{"formula": "half-Heusler MgPdSb", "xc": "r2SCAN", "bulk modulus [GPa]": 91}